Computed values

- potassium hexachlorotantalate(IV) (#139): a test of r2SCAN+rVV10's magnetic order (no splitting calculated) mean altermagnetic spin-splitting energy calculated with the HSE06 hybrid functional 0.000 eV